DFT results

The initial uptake of (cyclopentadienyl)tris(dimethylamido)hafnium after the inhibitor isopropanol (100 Pa; a layer with a one-molecule gap in each cell wherever it stays) on bare W(110) surface relative to amorphous SiO2 with 4.1 OH nm⁻² (precursor at 10 Pa) was studied in transition-state theory on optB88-vdW//r²SCAN+rVV10 (no better than guessing on published processes) (remark: r2SCAN+rVV10 missed its lab check on sticking probabilities; first steps on ideal surfaces, not a film's selectivity; one patch of a glass that a learned potential made; the slab has a lower form; this approach missed its lab check on selectivity; uptake on SiO2 is rough; uptake on W(110) is rough), where its log10 of the uptake rate ratio of W(110) to SiO2 at 150 °C equals -12.8, its log10 of the uptake rate ratio of W(110) to SiO2 at 250 °C equals -12.5 and its log10 of the uptake rate ratio of W(110) to SiO2 at 350 °C equals -12.2.